Task: estimate the DFT-r2SCAN result for AsLa<sub>4</sub>Te<sub>7</sub> [P-4m2].
Answer: frequency of the lowest Γ-point optical mode (negative values denote imaginary frequencies) 32.56 cm-1

Q: What does DFT-r2SCAN give for InAlSbAs [Pmm2]?
A: The frequency of the lowest Γ-point optical mode (negative values denote imaginary frequencies) is 63.18 cm-1.

Q: What does PET-OMat-S (machine-learned potential) give for the cobalt aluminum silicide Co<sub>4</sub>Al<sub>3</sub>Si [P4/mmm]?
A: The frequency of the lowest Γ-point optical mode (negative values denote imaginary frequencies) is 118.5 cm-1.

Q: What does DFT-HSE06 give for the Ca-Ni-Ga-Al compound Ca<sub>2</sub>NiGa<sub>3</sub>Al<sub>4</sub> [P-4m2]?
A: The frequency of the lowest Γ-point optical mode (negative values denote imaginary frequencies) is 36.31 cm-1.

Q: What does rev-vdW-DF2 give for P<sub>2</sub>Se<sub>3</sub> [P-3m1]?
A: The frequency of the lowest Γ-point optical mode (negative values denote imaginary frequencies) is 49.68 cm-1.

Q: What does Stillinger-Weber (force field) give for ordered Cd<sub>0.5</sub>Hg<sub>0.25</sub>Zn<sub>0.25</sub>S [Pm]?
A: The frequency of the lowest Γ-point optical mode (negative values denote imaginary frequencies) is 77.40 cm-1.

Task: estimate the PET-OMat-S (machine-learned potential) result for UBC [Cmcm] (+1.6% biaxial strain in the (001) plane).
Answer: frequency of the lowest Γ-point optical mode (negative values denote imaginary frequencies) 116.3 cm-1

Task: estimate the MACE-MPA-0 (machine-learned potential) result for Eu2Pd2Ag [C2/c].
Answer: frequency of the lowest Γ-point optical mode (negative values denote imaginary frequencies) 56.10 cm-1

Q: What does PET-OMat-S (machine-learned potential) give for Ge10SSeTe8 [C2/m]?
A: The frequency of the lowest Γ-point optical mode (negative values denote imaginary frequencies) is -129.5 cm-1.

Experiment gives unstrained NaCl (NaCl structure, Fm-3m) an electronic permittivity of 2.25 (square of refractive index). Experiment gives unstrained NaCl (rocksalt, Fm-3m) a refractive index of 1.544 (white light).
Task: estimate the DFT-PBEsol result for rock-salt NaCl [Fm-3m] (+1.5% biaxial strain in the (110) plane).
Answer: frequency of the lowest Γ-point optical mode (negative values denote imaginary frequencies) 146.1 cm-1, relative permittivity ε<sub>r</sub> (electronic contribution, averaged over directions) 2.551 and directionally averaged long-wavelength refractive index 1.597

Task: estimate the Stillinger-Weber (force field) result for Cd<sub>5</sub>S<sub>3</sub>Se<sub>3</sub>Zn [P3m1].
Answer: frequency of the lowest Γ-point optical mode (negative values denote imaginary frequencies) 39.01 cm-1

Q: What does r2SCAN+D3(BJ) give for C<sub>8</sub>H<sub>7</sub>NO<sub>2</sub> [P2<sub>1</sub>] (pressure: 1 GPa)?
A: The frequency of the lowest Γ-point optical mode (negative values denote imaginary frequencies) is 54.36 cm-1.

Task: estimate the PET-OMat-S (machine-learned potential) result for the Pt-Cu-Al compound PtCu<sub>6</sub>Al [P-6m2].
Answer: frequency of the lowest Γ-point optical mode (negative values denote imaginary frequencies) 83.31 cm-1

Task: estimate the DFT-PBEsol result for BaIO<sub>6</sub>Rh [P312].
Answer: frequency of the lowest Γ-point optical mode (negative values denote imaginary frequencies) 93.63 cm-1, relative permittivity ε<sub>r</sub> (electronic contribution, averaged over directions) 5.641 and directionally averaged long-wavelength refractive index 2.375

Task: estimate the rVV10 result for C<sub>2</sub>H<sub>2</sub>N<sub>6</sub>O<sub>4</sub> [P2<sub>1</sub>/c] (pressure: 4 GPa).
Answer: frequency of the lowest Γ-point optical mode (negative values denote imaginary frequencies) 48.05 cm-1

Task: estimate the SevenNet-0 (machine-learned potential) result for Al<sub>5</sub>GaN<sub>2</sub>PSb<sub>3</sub> [Cm].
Answer: frequency of the lowest Γ-point optical mode (negative values denote imaginary frequencies) 50.81 cm-1

Task: estimate the SevenNet-0 (machine-learned potential) result for Sm2ZnSi [P4/mmm].
Answer: frequency of the lowest Γ-point optical mode (negative values denote imaginary frequencies) 53.38 cm-1

Task: estimate the DFT-r2SCAN result for the manganese molybdenum phosphide MnMoP<sub>2</sub> [P6<sub>3</sub>/mmc] (remark: doubtful).
Answer: frequency of the lowest Γ-point optical mode (negative values denote imaginary frequencies) 125.6 cm-1

Q: What does SevenNet-l3i5 (machine-learned potential) give for C<sub>5</sub>Si<sub>3</sub>TaZr [Cm]?
A: The frequency of the lowest Γ-point optical mode (negative values denote imaginary frequencies) is 88.32 cm-1.

Q: What does PET-MAD-S 1.6 (machine-learned potential) give for the indium iridium fluoride InIrF<sub>6</sub> [R-3]?
A: The frequency of the lowest Γ-point optical mode (negative values denote imaginary frequencies) is 137.9 cm-1.

Task: estimate the DFT-PBEsol result for ClHTl<sub>2</sub> [P4/mmm].
Answer: frequency of the lowest Γ-point optical mode (negative values denote imaginary frequencies) -461.5 cm-1

Q: What does PET-OMat-S (machine-learned potential) give for antiperovskite InLa<sub>3</sub>N [Pm-3m] ((001)-plane biaxial strain: +4.5%, cell clamped out of plane)?
A: The frequency of the lowest Γ-point optical mode (negative values denote imaginary frequencies) is 65.65 cm-1.

Task: estimate the MACE-MPA-0 (machine-learned potential) result for Cd2Zn5Se7 [R3m].
Answer: frequency of the lowest Γ-point optical mode (negative values denote imaginary frequencies) 21.94 cm-1

Q: What does DFT-PBEsol give for Li5HCl4 [I4/mmm]?
A: The frequency of the lowest Γ-point optical mode (negative values denote imaginary frequencies) is -206.0 cm-1, the relative permittivity ε<sub>r</sub> (electronic contribution, averaged over directions) is 3.177, the directionally averaged long-wavelength refractive index is 1.782 and the Δn (n<sub>e</sub> − n<sub>o</sub>) is -0.021.